Computed values

Task: estimate the r²SCAN result for YAcO2Cl2 (Ima2).
Answer: magnetic moment per atom 0.0 μB/atom

Task: estimate the r2SCAN+rVV10 result for lithium indium chloride (Li3InCl6) (#1).
Answer: magnetic moment per atom 0.0 μB/atom

Task: estimate the r2SCAN+rVV10 result for Ta3Bi2Te5 (#217).
Answer: magnetic moment per atom 0.0 μB/atom

Task: estimate the PBE result for CaNpO4 (R-3m).
Answer: magnetic moment per atom 0.2 μB/atom